Formula & Symmetry & Case & Functional & Remark & Result \\
\hline
NaClF & I4/mmm & +1.6% biaxial strain in the (110) plane, other dimensions held & mBEEF & - & me* 1.23 m₀ \\
Al2AuCuTe4 & #82 & under an applied pressure of 2 GPa & r2SCAN meta-GGA & - & hole eff. mass (directional harmonic avg.) 0.315 m₀ \\
Al6CoTaW & #3 & - & r2SCAN meta-GGA & - & D(E) averaged from about 0.2 eV below to about 0.2 eV above EF 0.441 states/eV per atom \\
AlTa5 & #65 & - & EAM (force field) & doubtful: it relaxed to a cell whose proportions differ from the given one's by over 8% & bulk modulus B0 161 GPa \\
Mg3O8P2 & #64 & (001) biaxial strain, ε = +2% & B3PW91 & - & calculated bandgap 7.19 eV \\
AgAl2Te4 & #111 & - & DFT (PBEsol) & - & enthalpy of formation -0.26 eV atom⁻¹ \\
SSe2Te3Zn6 & #38 & - & Stillinger-Weber (force field) & - & VRH shear modulus G 32.45 GPa; isotropic Young's modulus in the Voigt–Reuss–Hill (VRH) scheme 85.72 GPa; frequency of the highest optical mode at Γ in the computed cell 412.0 cm-1; energy relative to the Pmm2 ordering 0.330 meV per atom; Hill-averaged Poisson ratio 0.321; aggregate compressional wave velocity VP 4.813 km s⁻¹ \\
C12H8N2Te4 & #2 & under biaxial strain of +2% in the (001) plane, other dimensions fixed & r²SCAN+D3(BJ) & - & ⟨dNN⟩ 1.343 Å; shortest Te nearest-neighbour distance 1.689 Å; maximum first-shell bond length around tellurium 2.067 Å \\
In4Ni3PdSr4 & #6 & (010) biaxial strain, ε = -1% & r2SCAN meta-GGA & - & cell volume per atom 23.5 Å^3/atom \\
Ag5CoSn2 & #160 & - & r2SCAN meta-GGA & - & calculated bandgap 0.00 eV \\
Mg2Cd3Se4Te & Imm2 & - & r2SCAN meta-GGA & - & enthalpy of formation -0.97 eV atom⁻¹ \\
MgNi2O3 & #12 & - & rigid-ion Morse (force field) & - & bulk modulus B0 185 GPa \\